DFT results

We ran LAK on r2SCAN geometries on a Zn atom (bonded to 5 O; to 4 O without the defect; 3.89 Å from the defect) at interstitial H (charge -1; as H on metal; nearest metals In at 1.9 Å, In at 1.9 Å, In at 2.8 Å, Zn at 3.0 Å and Zn at 3.2 Å) in amorphous 5:1:6 indium-gallium-zinc oxide (remark: such values missed their lab check; a learned potential made the glass; usually not the lowest form at this charge) and found that its C_Q(⁶⁷Zn) is -18.2 MHz.
When the aqueous reaction Si(NH2)2(OH)-N(SiH3)2 + F⁻ (Si–N cleavage, SiN_x cluster model) (3 additional explicit H₂O, etchant at 1 mol L⁻¹, associative reaction path) is calculated with LC-ωPBE-D3(BJ)/SMD//B3LYP-D4 (remark: this method missed its lab check), the G(reactant complex) − G(separated reactants) at 25 °C is 18.7 kJ mol⁻¹, the G(TS1) − G(separated reactants) for Si–F formation at 25 °C is 53.8 kJ mol⁻¹, the Gibbs energy of the addition intermediate at 25 °C measured from the isolated reactants is 44.7 kJ mol⁻¹, the free energy of the second transition state (Si–N bond breaking) relative to the isolated reactants at 25 °C is 98.9 kJ mol⁻¹ and the G(product complex) − G(separated reactants) at 25 °C is 18.1 kJ mol⁻¹.
We ran r²SCAN on an In atom (bonded to 6 O at 2.08 to 2.24 Å) in amorphous 4:2:3 indium-gallium-zinc oxide (pristine, quenched model 5) (remark: such values missed their lab check, which had only other elements; a learned potential made the glass) and found that its ¹¹⁵In quadrupolar coupling constant C_Q is -230 MHz and its η (EFG) is 0.42.
We ran transition-state theory on r2SCAN+rVV10 on the reaction CoCp2 → C10H9Co* + H* (by C-H scission; CoCp2 = bis(cyclopentadienyl)cobalt) at a full inhibitor layer of bis(dimethylamino)dimethylsilane (bound by SiMe2(NMe2)2 → SiC6H17N2* + ½ H2; 0.7 per nm²) on clean Co(0001) surface (supercell area 1.47 nm², p_gas = 10 Pa) (remark: not checked against measurements; its electronic state is in doubt; with estimated vibrations) and found that its Arrhenius E_a of the reaction from the adsorbed state at 250 °C is 0.02 eV, its log10 of the prefactor of the reaction from the adsorbed state in s⁻¹ at 250 °C is 11.2, its log10 of the first-order rate constant for reaction of the adsorbed species, in s⁻¹, at 250 °C is 11.0, its log10(k_rev/s⁻¹) at 250 °C is 4.1 and its lg of the reactive collision probability at the surface at 250 °C is 0.0.
When interstitial Co in amorphous SiO2 (total charge +2, E_F halfway between the band edges, sample mean over cells with the metal at each cell's lowest-energy site) is calculated with r2SCAN+rVV10 on r2SCAN geometries (remark: not checked against measurements; a learned potential made the glass), the solution energy with bulk cobalt as the reference state is 3.73 eV and the dissolution energy with respect to a free Co atom is -1.16 eV.
When the SiCl2⁺ + SH + 2e⁻ channel in electron ionization of gas-phase SiCl2(SH) is calculated with PBE0-D3(BJ)//ωB97X-D3(BJ) (remark: not checked against measurements), the thermodynamic threshold energy at 0 K is 11.65 eV.
We ran GGA-PBEsol on polar orthorhombic (Pca21) ZrO2 with Ce on 6.25% of the cation sites (epitaxial constraint: polar phase (111), biaxial strain 0%, orientation of lowest energy for this phase, 1 SQS, Zr30Ce2O64) (remark: not checked against measurements) and found that its shortest cell edge in the pseudocubic setting is 5.081 angstrom, its intermediate pseudo-cubic cell parameter is 5.102 angstrom and its largest pseudocubic lattice parameter is 5.270 angstrom.
When substitutional gold on the silicon site in α-N4Si3 (P31c, trigonal) (substitutional on Wyckoff letter c (multiplicity 6), nitrogen coordination number 4, mean neighbour distance 1.74 Å) is calculated with DD-RSH-CAM (remark: a further charge may be stable), the minimum stable charge state is -3 e.
We ran rev-vdW-DF2 on CH3CC adsorbed on Ru(0001) precovered with 3.9 N per nm² (1.02 nm² cell) (remark: this method missed its lab check on clean surfaces; the search may have missed a lower arrangement of the layer) and found that its formation energy referenced to gas-phase CH4 and H2 is 2.86 eV and its change in adsorption energy relative to the clean surface (positive = weaker binding) is 0.63 eV.
When O at an interstitial position in the asymmetric Σ33 interface between (-2 -13 5)- and (-3 -3 2)-faced bcc Mo grains, 33.6° misorientation (site no. 86 of 90 in order of increasing energy from a machine-learning potential, 0.72 solutes per nm²) is calculated with GGA-PBEsol (remark: not checked against measurements), the segregation energy vs. lowest-energy bulk site in Mo (E_seg < 0: bound) is -0.54 eV.
When substitutional sulfur on the oxygen site in magnesium oxide MgO (Fm-3m, cubic) (μ_tot(q = +4) = 0 μB, μ_tot(q = +3) = 1 μB) is calculated with HSE (remark: one charge is never the lowest (negative U); an unsure charge correction; one vibration describes it poorly; such values missed their lab check), the effective vibrational quantum ħΩ at charge +4 along the generalized coordinate Q between charge states +4 and +3 is 42 meV, the Huang–Rhys factor S for relaxation in charge state +3 from the geometry of charge state +4 is 120 and the effective vibrational quantum ħΩ at charge +3 along the generalized coordinate Q between charge states +4 and +3 is 24 meV.
When substitutional cobalt on the gallium site in ordered Ga0.125Al0.875N (Cm, monoclinic) (chemically ordered alloy) is calculated with HSE (remark: less sure for a partly filled d or f shell; the host's gap may be too narrow; this method missed its lab check), the E(0/+) - E_VBM is 0.50 eV, the E_CBM - E(0/+) is 4.73 eV, the E(-/0) - E_VBM is 2.04 eV and the E_CBM - E(-/0) is 3.19 eV.